DFT-LDA gives Ca6SnO8 in Fm-3m a lowest optical phonon at the zone centre (negative if imaginary) of 135.6 cm⁻¹.